Computed values

rev-vdW-DF2 predicts that the band of the bend of OH bonded to Hf and Si (one mode per cell) at the reacting site after the step O-HfCl3* + H2O2 → O-HfCl2(OOH)* + HCl (earlier: HfCl4 binds at O-H and loses Cl as HCl) on OH-terminated α-cristobalite SiO2(101) with 4.9 single Si-OH groups per nm² (1.6 nm² supercell) (remark: such values missed their lab check in r2SCAN+rVV10; the product may have lower forms) has a harmonic vibrational frequency of 1184 cm^-1.